Simulation summary

Compound & Space group & Case & Theory & Remark & Result \\
\hline
In4Ga3PAs6 & P1, No. 1 & neutral In vacancy (V_In) (site 1 of 4), 28-atom host supercell & r2SCAN meta-GGA & - & mean outward NN displacement Δr around the defect -0.201 angstrom; maximum displacement of a host atom from its unrelaxed position 0.443 angstrom \\
Ba2RuAlO6 & R-3m, No. 166 & neutral Ru antisite on the Al site (Ru_Al) (site 1 of 2), 40-atom host supercell & r2SCAN meta-GGA & not the ground state & mean outward NN displacement Δr around the defect 0.027 angstrom; maximum displacement of a host atom from its unrelaxed position 0.065 angstrom \\
MgRh4Al3 & P4/mmm, No. 123 & neutral Rh antisite on the Al site (Rh_Al) (site 2 of 3), 32-atom host supercell & r2SCAN meta-GGA & - & mean outward NN displacement Δr around the defect 0.038 angstrom; maximum displacement of a host atom from its unrelaxed position 0.043 angstrom \\
AgSnBi & F-43m & neutral Sn-on-Ag antisite, 24-atom cell & r2SCAN meta-GGA & - & mean outward NN displacement Δr around the defect 0.121 angstrom; maximum displacement of a host atom from its unrelaxed position 0.151 angstrom \\
Zr10CrSb4As & C2 & neutral As-on-Sb antisite, 32-atom cell & r2SCAN meta-GGA & - & mean outward NN displacement Δr around the defect -0.055 angstrom; maximum displacement of a host atom from its unrelaxed position 0.109 angstrom \\
ZrRuP & P31m & neutral Zr vacancy, 27-atom cell & r2SCAN meta-GGA & - & mean outward NN displacement Δr around the defect -0.023 angstrom; maximum displacement of a host atom from its unrelaxed position 0.388 angstrom \\
Hf3ZrSb2As2 & P3m1 & neutral Hf vacancy (site 3 of 3), 32-atom cell & r2SCAN meta-GGA & - & mean outward NN displacement Δr around the defect -0.070 angstrom; maximum displacement of a host atom from its unrelaxed position 0.084 angstrom \\
HfWRuC & P-6m2 & neutral C vacancy, 32-atom cell & r2SCAN meta-GGA & - & mean outward NN displacement Δr around the defect 0.034 angstrom; maximum displacement of a host atom from its unrelaxed position 0.055 angstrom \\
ordered LaPd2As1.5P0.5 & P-4m2, No. 115 & neutral As antisite on the Pd site (As_Pd) (site 2 of 3), 40-atom host supercell & r2SCAN meta-GGA & - & mean outward NN displacement Δr around the defect 0.200 angstrom; maximum displacement of a host atom from its unrelaxed position 0.397 angstrom \\
ordered Ba0.25Sr0.75S & P4/mmm, No. 123 & neutral S vacancy (V_S) (next to 6 Sr), 32-atom host supercell & r2SCAN meta-GGA & - & mean outward NN displacement Δr around the defect 0.013 angstrom; maximum displacement of a host atom from its unrelaxed position 0.019 angstrom \\
ordered Sn0.5Si1.5GeC & Fmm2, No. 42 & neutral Ge antisite on the Si site (Ge_Si) (site 2 of 2), 32-atom host supercell & r2SCAN meta-GGA & - & mean outward NN displacement Δr around the defect -0.016 angstrom \\
Sr2NiSi3 & Pmm2, No. 25 & neutral Si antisite on the Ni site (Si_Ni), 24-atom host supercell & r2SCAN meta-GGA & - & mean outward NN displacement Δr around the defect 0.107 angstrom; maximum displacement of a host atom from its unrelaxed position 0.147 angstrom \\
TiNi2Si2 & I4/mmm & neutral Ti-on-Si antisite, 25-atom cell & r2SCAN meta-GGA & - & mean outward NN displacement Δr around the defect 0.090 angstrom; maximum displacement of a host atom from its unrelaxed position 0.120 angstrom \\
Pd4Ge & Cmmm, No. 65 & neutral Pd vacancy (V_Pd) (next to 2 Ge and 9 Pd), 30-atom host supercell & r2SCAN meta-GGA & - & mean outward NN displacement Δr around the defect -0.030 angstrom; maximum displacement of a host atom from its unrelaxed position 0.050 angstrom \\
Ba2GaAsP & Pmmn, No. 59 & neutral Ga antisite on the As site (Ga_As), 30-atom host supercell & DFT (PBEsol) & - & mean outward NN displacement Δr around the defect -0.135 angstrom; maximum displacement of a host atom from its unrelaxed position 0.135 angstrom \\
MgFe6Ge6 & P6/mmm, No. 191 & neutral Fe antisite on the Ge site (Fe_Ge) (site 2 of 3), 39-atom host supercell & r2SCAN meta-GGA & - & mean outward NN displacement Δr around the defect 0.032 angstrom; maximum displacement of a host atom from its unrelaxed position 0.109 angstrom \\
NbPdGe & P-62m, No. 189 & neutral Ge vacancy (V_Ge) (next to 6 Nb and 3 Pd), 27-atom host supercell & r2SCAN meta-GGA & - & mean outward NN displacement Δr around the defect -0.161 angstrom; maximum displacement of a host atom from its unrelaxed position 0.359 angstrom \\
K2AuBr4 & P4/mmm, No. 123 & neutral Au antisite on the Br site (Au_Br), 28-atom host supercell & r2SCAN meta-GGA & - & mean outward NN displacement Δr around the defect -0.401 angstrom; maximum displacement of a host atom from its unrelaxed position 0.887 angstrom \\
LaBiO3 & P21/c & neutral La vacancy, 40-atom cell & DFT (PBEsol) & - & mean outward NN displacement Δr around the defect 0.478 angstrom; maximum displacement of a host atom from its unrelaxed position 0.870 angstrom \\
GeSi11C2 & Cm & neutral Si vacancy (site 11 of 11), 28-atom cell & r2SCAN meta-GGA & - & mean outward NN displacement Δr around the defect 0.096 angstrom; maximum displacement of a host atom from its unrelaxed position 0.588 angstrom \\
Sn2Ge2S3Se5 & P3m1 & neutral Ge vacancy (next to 6 Se), 36-atom cell & r²SCAN+D3(BJ) & - & mean outward NN displacement Δr around the defect -0.022 angstrom; maximum displacement of a host atom from its unrelaxed position 0.927 angstrom \\
PtCu2Al2 & P3m1, No. 156 & neutral Pt vacancy (V_Pt), 30-atom host supercell & r2SCAN meta-GGA & - & mean outward NN displacement Δr around the defect -0.018 angstrom; maximum displacement of a host atom from its unrelaxed position 0.154 angstrom \\
Nb14VPt & P4/mmm, No. 123 & neutral Nb vacancy (Vac_Nb) (site 4 of 5), 32-atom host supercell & r2SCAN meta-GGA & - & mean outward NN displacement Δr around the defect -0.108 angstrom; maximum displacement of a host atom from its unrelaxed position 0.109 angstrom \\
Zr2Co3Si5 & C2/c, No. 15 & neutral Co antisite on the Si site (Co_Si) (site 2 of 3), 40-atom host supercell & r2SCAN meta-GGA & - & mean outward NN displacement Δr around the defect 0.000 angstrom; maximum displacement of a host atom from its unrelaxed position 0.162 angstrom \\